Calculated properties

According to HSE06 ΔSCF on r2SCAN geometries, a Zn atom (with a share of the trapped electrons; neighbours O at 1.92, 1.97 and 1.97 Å; nearest metal In at 2.80 Å; 4.25 Å from the defect) at interstitial H (charge -1; as a hydroxyl; nearest metals Zn at 2.5 Å, In at 2.7 Å, Zn at 2.7 Å, Zn at 2.8 Å and In at 3.1 Å) in amorphous oxide with a metal composition of In:Ga:Zn = 2:1:3 (remark: not checked against measurements; a learned potential made the glass; metals trap two of the electrons, and in HSE06 such forms are almost never as stable as charge +1; includes a lasting rearrangement of the glass; without the cell's charged background, about 0.2 eV higher per unit of positive charge) has a core-electron binding energy shift ΔCEBE of Zn 2p from the Zn mean in the defect-free film of 0.31 eV. According to HSE06 hybrid DFT, interstitial O in amorphous In-Ga-Zn oxide (In:Ga:Zn = 5:1:3) (mean over sites, Fermi level at the conduction band minimum, against ½O2) (remark: a learned potential made the glass; not checked against measurements, and a related check on crystals missed) has a charged-state formation energy (q = -2) of -0.62 eV. At the HISS level, substitutional S on the N site near the interface of SiO2 on the polar faces of GaN (3.9 Å into the GaN from interface 1, the Ga face, (0001), of GaN against SiO2) (remark: one site in one model; shallow levels aren't counted) shows a stable charge state at the VBM of GaN of 1 e and a q (E_F at GaN CBM) of -1 e. According to LC-ωPBE, a Si dangling bond (two O neighbors and one Si neighbor) near the interface between SiO2 and Si0.75Ge0.25(110) pseudomorphically strained to Si (1.4 Å into the amorphous SiO2 from interface 1, total charge 0, reaction: Si• + H2S → Si-SH + H) (remark: one path at one site in one model; the bonds that change differ from those named; the released atom ends up bonded, not free; an end point may not be fully relaxed; the path dips below its start; not checked against measurements) has a ΔE_IS vs. DB⁰ + H2S(g) of 0.74 eV. At the DD-PBE0 on HSE06 geometries level, the S-S pair (SC–SC) in cubic diamond (carbon) (charge +1, spin 1/2, about C2h symmetry, nucleus: S with 3 C at 1.67 to 1.73 Å and 1 S at 1.70 Å, part of the defect and with the most spin, mean of 2 alike) (remark: the isotropic part lacks core polarization) shows an isotropic ³³S hyperfine constant of -9.68 MHz and a b(³³S) [A∥ = a + 2b] of 7.98 MHz. According to LAK on r2SCAN geometries, an H atom (neighbours Zn at 1.69 Å (which has 3 O), Zn at 1.81 Å (3 O), Zn at 1.84 Å (3 O); nearest O at 2.67 and 2.75 Å) at an O vacancy holding one H (charge +1; as H on metal; the missing O was bonded to 1 In and 3 Zn; nearest metals Zn at 1.8 Å, Zn at 1.8 Å, Zn at 2.0 Å, In at 2.4 Å and Ga at 3.6 Å) in amorphous oxide with a metal composition of In:Ga:Zn = 1:1:4 (remark: such values missed their lab check, which had only other elements; a learned potential made the glass; the sign means little, as η is near 1) has a ²H NMR quadrupolar coupling parameter C_Q of 0.044 MHz and an electric field gradient asymmetry parameter of 1. According to DFT (PBEsol), the reconfigured defect derived from H substituting for Al in nickel monoaluminide (Pm-3m, no. 221) (remark: not checked against measurements; a host atom left its site as it relaxed) has a defect formation energy relative to the lowest-energy H site at the Ni-rich limit where a native defect becomes spontaneous of 0.61 eV, a defect formation energy relative to the lowest-energy H site at the Al-rich limit where a native defect becomes spontaneous of 1.94 eV and a defect formation energy relative to the lowest-energy H site, with chemical potentials halfway between their extremes of 1.11 eV. According to binary-encounter-Bethe (BEB) theory on G0W0 levels//ωB97X-D3(BJ), gaseous BH3(AsH3) (name: (arsine)trihydridoboron) (remark: not checked against measurements) has a total electron-impact ionization cross section at 12 eV of 0.232 Å², a total electron-impact ionization cross section at 15 eV of 1.44 Å², a total electron-impact ionization cross section at 20 eV of 3.77 Å², a total electron-impact ionization cross section at 30 eV of 6.73 Å², a total electron-impact ionization cross section at 50 eV of 8.59 Å² and a total electron-impact ionization cross section at 70 eV of 8.67 Å². At the r2SCAN+rVV10 level, the etch step (*Si)2SiF2 + F2(g) → (*Si)SiF3 + *SiF (F2 breaking the Si-Si back bond; once the site has reacted with 1 F2) on (100)-oriented Si0.5Ge0.5 with a 2×1 surface whose dimer atoms each carry one F (at the Si that starts bonded to F at 1.59, F at 1.59, Si at 2.33 and Si at 2.34 Å, whose 2.34 Å bond breaks, 1.22 nm² cell) (remark: one random arrangement of the alloy) shows a change in supercell dipole along the outward surface normal, from the pre-reaction surface to the post-reaction surface free of gaseous products of -0.02 e Å. At the r2SCAN+rVV10 level, HBr-modified α-MoO3(010) (7.0 molecules/nm² adsorbed on the bare surface) (1.29 nm² cell) (remark: a rebuilt layer, which a real surface needn't reach; the slab may be too thin) shows a highest occupied energy level in the top half of the slab with respect to vacuum of -7.38 eV and a lowest unoccupied state in the upper half of the slab, referenced to the vacuum level of -6.08 eV. According to DFT (PBEsol), the band of the Ge-Si stretch of SiH3 bonded to Ge (one mode per cell) at the reacting site after the step SiH4(g) → SiH3* + H* (at neighbouring atoms of two dimers in one row (bare Si and bare Ge)) on clean Si(001)-2×1 (2.4 nm² cell) (remark: the product may have lower forms) has a vibrational frequency in the harmonic approximation of 342 cm⁻¹. At the r2SCAN+rVV10 level, the band of the symmetric C-H stretch of CH3 bonded to N (2 modes per cell) at the reacting site after the step SiMe3(NMe2) → SiMe3* + NMe2* on adsorbate-free GaN(10-10) (1.0 nm² cell) (remark: the product may have lower forms) shows a lowest harmonic normal-mode frequency within the band of 2915 cm⁻¹, a harmonic wave number of the uppermost mode in the band of 2924 cm⁻¹, a harmonic wavenumber ν̃ probed by a surface-normal electric field of 2924 cm⁻¹ and a harmonic wavenumber for an electric field parallel to the surface of 2916 cm⁻¹. At the r2SCAN on HSE06 geometries level, Al on Si's site next to F on O's site in ZrSiO4 (I41/amd) (charge -1, spin 1/2, about Cs symmetry, nucleus: O with 1 Si at 1.62 Å and 2 Zr at 2.14 to 2.27 Å, 2.27 Å from the atom with the most spin) shows a ¹⁷O quadrupole coupling constant of -2.89 MHz and a net spin within the atom's Voronoi cell of 0.006 electrons. According to r2SCAN+rVV10, a complex of added H and an O dangling bond (two Hf nearest neighbors) in the vicinity of the a-HfO2/single-layer MoS2 interface (1.2 Å into the amorphous HfO2 from interface 1) (remark: one site in one model; a lower structure may be missing; not checked against measurements) has a passivation reaction energy (negative if exothermic) exchanging atoms with H2 molecules at a Fermi level at mid-gap of monolayer MoS2 of -1.93 eV. At the r2SCAN meta-GGA level, an O atom (bonded to 4 In; 3.09 Å from the defect) at an O vacancy holding two H (charge 0; as two H on metals; the missing O was bonded to 2 In and 1 Ga; nearest metals In at 1.8 Å, Ga at 2.0 Å, In at 2.9 Å, Zn at 3.1 Å and In at 3.3 Å) in amorphous oxide with a metal composition of In:Ga:Zn = 3:1:1 (remark: such values missed their lab check; a learned potential made the glass; includes a lasting rearrangement of the glass; the sign means little, as η is near 1) shows a C_Q (e²qQ/h) of ¹⁷O of 1.54 MHz and an electric field gradient asymmetry parameter of 0.90. According to r2SCAN + T-matrix and Boltzmann transport, W on Al's site in wurtzite AlN (P63mc) (charge +2, 1 unpaired electron, no free-carrier scattering, 1e20 defects/cm³) (remark: this method missed its lab check on dopants that give free carriers; the defect's scattering is probably a little low; leaves out scattering by the defect's spin or reorientation; the force constants are rough) has a 300 K lattice thermal conductivity k_⊥c of 89.0 W/mK and a κ_ph(300 K) along c of 95.1 W/mK. At the HSE06 on r2SCAN geometries level, an In atom (bonded to 5 O and 1 H; to 5 O without the defect; 2.17 Å from the defect) at an O vacancy with one H 3.0 Å away (charge -1; as H on metal; the missing O was bonded to 3 Ga; the metals nearest to the vacant site are Ga at 1.4 Å, Ga at 1.7 Å, Ga at 2.2 Å, Ga at 3.5 Å and Ga at 3.5 Å) in a-InGaO (In:Ga = 1:5) (remark: such values missed their lab check, which had only other elements; a learned potential made the glass; metals trap two of the electrons, and in HSE06 such forms are almost never as stable as charge +1; includes a lasting rearrangement of the glass) shows a C_Q(¹¹⁵In) of 232 MHz. At the binary-encounter-Bethe (BEB) theory on G0W0 levels//ωB97X-D3(BJ) level, gaseous ZrF3(NMe2) (name: (dimethylamido)trifluorozirconium) (remark: not checked against measurements) shows a ⟨σ_ion v⟩ for Maxwellian electrons at kT_e = 2 eV of 2.2e-16 m³/s, a ⟨σ_ion v⟩ for Maxwellian electrons at kT_e = 3 eV of 1.9e-15 m³/s, a ⟨σ_ion v⟩ for Maxwellian electrons at kT_e = 5 eV of 1.4e-14 m³/s and a ⟨σ_ion v⟩ for Maxwellian electrons at kT_e = 10 eV of 8.7e-14 m³/s. According to transition-state theory on RPBE with r2SCAN+rVV10's prefactor, a lone Au atom adsorbed on Mo(110) with both in-plane lattice constants expanded by 1.5% (remark: not checked against measurements) has a rate constant k_hop(25 °C) per path, easiest direction of 1.2e+09 s⁻¹, a rate constant k_hop(100 °C) per path, easiest direction of 4.5e+09 s⁻¹ and a rate constant k_hop(250 °C) per path, easiest direction of 2e+10 s⁻¹. According to LC-ωPBE-D3(BJ)/SMD//B3LYP-D4, the aqueous-phase reaction between H3PO4 and SiF(OH)2(CH2SiH3) giving SiF(OH)2(OP(O)(OH)2) and SiH3(CH3) (undissociated molecules at 1 mol/L in pure water, no explicit solvent) (remark: checked against only a few measurements) has a Gibbs free energy of reaction at 25 °C of -72.9 kJ mol⁻¹. According to HSE06 on r2SCAN+rVV10 geometries, a polar o-phase (Pca21) HfO2 (100) film with 6 layers of metal ions and vacuum on both sides (polar axis c, with 1 × (O added as a peroxide) on each face per 25 Å² cell) (remark: not checked against measurements; the bare film is only metastable) has a peroxide formation energy per added O, referenced to the clean slab and O2 (negative = exothermic) of 0.277 eV and a ΔIP vs. bare film (bulk VBM reference, mean of both surfaces) of -0.20 eV. At the r2SCAN+rVV10 with HSE06 band edges level, an Er-for-Mo substitution (ErMo) in 2H-molybdenum ditelluride (P63/mmc, no. 194) (remark: the carriers may be the host's own; this method missed its lab check; 4f levels left out) shows a charge-state transition level (-/0) referenced to the VBM of 0.47 eV, a charge-state transition level (-/0) under the CBM of 0.72 eV, a charge-state transition level (2-/-) referenced to the VBM of 0.79 eV and a charge-state transition level (2-/-) under the CBM of 0.40 eV. At the PBEsol on HSE06 geometries level, a Si-for-P substitution (SiP) in indium phosphide (charge 0, spin 1/2, about Cs symmetry, nucleus: P with 4 In at 2.55 to 2.57 Å, 4.16 Å from the atom with the most spin) (remark: sensitive to the k-mesh) shows a net spin within the atom's Voronoi cell of 0.023 electrons. According to rev-vdW-DF2 on r2SCAN+rVV10 geometries, the reaction Si-O + NH3 → Si-NH2 + H-O of one molecule with one Si-O bond in amorphous HfSiO4 (at one 1.6 Å bond picked for a low transition state, with the attacked Si bonded to 4 O, and the leaving O to 2 Si at an angle of 130° to the bond) (remark: the same calculation in r2SCAN+rVV10 missed its lab check on reaction energies; a learned potential made the glass; the search is unsure in glasses with a metal; the attacked bond doesn't fully break) has a ΔE_r with respect to the isolated gas molecule and the empty glass host (exothermic if < 0) of -0.30 eV.